Simulation summary

formula & space group & functional & result \\
\hline
AsMg3P7Sr2 & Cm, monoclinic & r2SCAN & mh* (harmonic average over directions) 0.630 m0; largest normal-mode wavenumber at the simulation cell's Brillouin-zone center 492.0 cm^-1; enthalpy of mixing ΔH_mix from the Cm end members Sr5AsP7 and Mg5AsP7 18.98 meV per atom \\
Al3AsP2 & Pmn2_1, orthorhombic & LDA & mh* (harmonic average over directions) 0.397 m0 \\